compound	symmetry	system	functional	result
FeIr3	Pm-3m	-	DFT (LDA)	density of states within about 0.4 eV of the Fermi energy 1.176 states/eV per atom; spin polarisation of the electronic states near the Fermi level 0.06 %
TaW3S2Se6	P-6m2	Sb substituting for Se (site 2 of 3), 4.17% Sb	mBEEF	density of states within about 0.4 eV of the Fermi energy 0.290 states/eV per atom